First-principles data

substitutional F on the O site in amorphous Ga-Zn-O (Ga:Zn = 1:5) (fourfold O site in the pristine host, with Ga at 1.82 Å and Zn at 1.94, 2.07 and 2.11 Å) was studied in DD-PBE0 (remark: a learned potential made the glass; not checked against measurements; one site in one model; the ion has left its site, so it's more like an interstitial near a neutral vacancy), where its trap depth Ec − Et (+1/-1) equals -0.12 eV.

Within ωB97M-V/SMD//B3LYP-D4 with 12 explicit outer waters, the aqueous equilibrium [FeCl3(H2O)3]⁻ + Cl⁻ ⇌ [FeCl4]²⁻ + 3 H2O (remark: this method missed its lab check; the method's mean absolute error on like measurements is 1.8 log units) is found to have a log10 of the complex formation constant at 25 °C of -6.5 and a standard reaction free energy ΔG° at 25 °C of 37.1 kJ mol⁻¹.

GaAs (F-43m) with N on 3.12% of the As sites (6.9×10²⁰ cm⁻³) (periodic array of neutral dopants, at the undoped r2SCAN lattice, no spin-orbit coupling) was studied in LAK on r2SCAN geometries (remark: not checked against measurements), where its position of the L conduction-band minimum relative to Ec before doping equals 0.269 eV.

Within r2SCAN, N on O's site in amorphous In-Zn oxide (In:Zn = 1:5) (at an O site originally bonded to Zn at 1.94 Å, In at 2.09 Å, In at 2.25 Å) (remark: a learned potential made the glass; not checked against measurements, and a related check on crystals missed; a single hole may be bound too weakly; one site in one model; may include the glass's own relaxation) is found to have an effective two-electron correlation energy (U_eff) of -0.36 eV.

Within transition-state theory on optB88-vdW//r2SCAN+rVV10, the reaction MoF6 → MoF6* (between the inhibitors) at a full inhibitor layer of butylphosphonic acid (bound by BuPO3H2 → PC4H10O3* + ½ H2; 5.6 per nm²), less one molecule per cell, on clean (100)-oriented TiN surface (cell footprint 1.78 nm², gas pressure set to 10 Pa) (remark: not checked against measurements; from a constrained structure, not a true saddle; the adsorbed precursor is ionized, so this holds only at about one per cell; the top may be a constrained point on the way into the layer; with estimated vibrations) is found to have a base-10 logarithm of the unimolecular rate constant from the adsorbed state in s⁻¹ at 400 °C of 9.2.

Within r2SCAN+rVV10, the reaction Ru(dmbd)(CO)2* + H2 → Ru(dmbd)(CO)(H2)* + CO on amorphous HfO2 with 6.7 OH sites per square nanometer on which Ru(dmbd)(CO)3 has released CO to leave adsorbed Ru(dmbd)(CO)2 (A = 1.19 nm² per cell) (remark: not checked against measurements; a higher saddle may lie on the way; one patch of a glass that a learned potential made; the ligand could probably leave far faster unaided; the precursor's own reaction is doubtful; the saddle covers only part of the step) is found to have an activation barrier from the adsorbed state of 1.49 eV and a transition-state energy relative to the separated reactants of 1.41 eV.

Within r2SCAN ΔSCF on r2SCAN+rVV10 geometries, a C atom (bonded to 2 H, N and C) of intact adsorbed HNEtMe on amorphous Al2O3 surface at a coverage of 7.2 OH per nm² (0.90 nm⁻² coverage) (remark: one small patch, and a learned potential made the glass; the surface is metastable, as it has a lower form) is found to have a C 1s BE (vs. E_vac of the adsorbate-free surface, one-point calibration to experiment) of 291.24 eV.

the dissociation step *CHCCHCHCCHO → *CHCCHCHC + *HCO on the (110) facet of W was studied in r2SCAN+rVV10//rev-vdW-DF2 (remark: not checked against measurements), where its reaction energy E_rxn, non-interacting separate adsorbates equals -0.55 eV.

Within r2SCAN-D4/SMD//B3LYP-D4 with no outer waters, the aqueous conversion of [Al(HO2)2(H2O)4]⁺ (octahedral, singlet, ligand bound by 2 O, protonated at O ×2) to [Al(HO2)2(H2O)3]⁺ (trigonal bipyramidal, singlet, ligand bound by 2 O, protonated at O ×2) (balanced by liquid water; ligand, in any protonation state: peroxide) (remark: not checked against measurements) is found to have a ΔG°(25 °C) of 18.2 kJ mol⁻¹.

Within r2SCAN, a Zn atom (bonded to 4 O; 2.50 Å from the defect) at interstitial H (charge +1; as a hydroxyl; nearest metals Ga at 2.3 Å, Ga at 2.3 Å, Zn at 2.5 Å, In at 2.9 Å and In at 3.0 Å) in amorphous InGaZnO4 of low density (5.53 g/cm³) (remark: not checked against measurements; a learned potential made the glass; includes a lasting rearrangement of the glass; without the cell's charged background, about 0.2 eV higher per unit of positive charge; with the core hole its sign may differ) is found to have an initial-state Zn 1s core-level binding energy shift relative to the Zn average in the defect-free film of -0.28 eV and a defect-induced initial-state shift in the Zn 1s binding energy of the same atom of 0.13 eV.

The Cr interstitial (Cr_{i}) in beta-Si3N4 [P6_3/m] (minimum-energy geometry along the jump path) was studied in r2SCAN (remark: not checked against measurements), where its relaxation volume of the defect with charge +2, electron chemical potential at the VBM equals 2.5 Å3 and its defect relaxation volume in charge state +2 at EF = E_CBM equals 7.1 Å3.

Within PBEsol (partly with r2SCAN force constants) + T-matrix, the Cu interstitial (Cu_{i}) in zincblende GeSi [F-43m] (ordered structure, +1 charge state) (remark: not checked against measurements; the real, disordered material conducts heat much less well) is found to have a resonant frequency of phonon–defect scattering of 1.6 THz.